Calculated properties

Calculations on TlGeIBr₂ in Cm, #8 with r²SCAN+rVV10 shifted to the HSE06 gap yield a long-wavelength limit of the optical refractive index n∞ of 2.60, an optical dielectric constant of 6.78, a 589 nm refractive index of 2.94, a long-wavelength refractive-index anisotropy of 0.305, a birefringence (λ = 589 nm) of 0.451 and an E_onset (direct absorption, α = 1/μm) of 1.13 eV.

Calculations on KNa₂CuF₆ in P2₁/c, #14 with r²SCAN shifted to the HSE06 gap yield a long-wavelength limit of the optical refractive index n∞ of 1.49, an optical dielectric constant of 2.23, a 589 nm refractive index of 1.52, a long-wavelength refractive-index anisotropy of 0.007, a birefringence (λ = 589 nm) of 0.011 and an Abbe number Vd of 22.

With r²SCAN shifted to the HSE06 gap, we obtain for PuTi₂O₆ in C2/m, #12 a long-wavelength limit of the optical refractive index n∞ of 2.20, an optical dielectric constant of 4.83, a 589 nm refractive index of 2.27, a long-wavelength refractive-index anisotropy of 0.034, a birefringence (λ = 589 nm) of 0.034 and an Abbe number Vd of 23.

With r²SCAN shifted to the HSE06 gap, we obtain for Tl₃Sc(BO₃)₂ in P3̄m1, #164 a long-wavelength limit of the optical refractive index n∞ of 2.26, an optical dielectric constant of 5.12, a 589 nm refractive index of 2.40, a long-wavelength refractive-index anisotropy of 0.193, a birefringence (λ = 589 nm) of 0.244 and an Abbe number Vd of 11.

With r²SCAN+rVV10 shifted to the HSE06 gap, we obtain for Na3Tm3TeSe8 in R-3m a long-wavelength limit of the optical refractive index n∞ of 2.75, an optical dielectric constant of 7.57, a 589 nm refractive index of 3.35, a long-wavelength refractive-index anisotropy of 0.308, a birefringence (λ = 589 nm) of 0.753 and an E_onset (direct absorption, α = 1/μm) of 2.20 eV.

In experiments on Se (amorphous), the refractive index is 2.92 (at 589 nm, 298 K). In experiments on Se (trigonal, P3121), the size of the birefringence is 1.04. In experiments on Se (α-monoclinic, P21/c), the electronic permittivity is 6.1. With r²SCAN+rVV10 shifted to the HSE06 gap, we obtain for Se in C222₁, #20 a long-wavelength limit of the optical refractive index n∞ of 2.84, an optical dielectric constant of 8.08, a 589 nm refractive index of 3.45, a long-wavelength refractive-index anisotropy of 0.381, a birefringence (λ = 589 nm) of 0.697 and an E_onset (direct absorption, α = 1/μm) of 2.27 eV.

With r²SCAN+rVV10 shifted to the HSE06 gap, we obtain for CsCuMgS2 in Cmme a long-wavelength limit of the optical refractive index n∞ of 2.05, an optical dielectric constant of 4.19, a 589 nm refractive index of 2.12, a long-wavelength refractive-index anisotropy of 0.047, a birefringence (λ = 589 nm) of 0.056 and an Abbe number Vd of 19.

With r²SCAN+U+rVV10 shifted to the HSE06 gap, we obtain for CuCoCl₃ in C2/m, #12 a long-wavelength limit of the optical refractive index n∞ of 1.90, an optical dielectric constant of 3.62, a 589 nm refractive index of 2.00, a long-wavelength refractive-index anisotropy of 0.128, a birefringence (λ = 589 nm) of 0.195 and an Abbe number Vd of 8.6.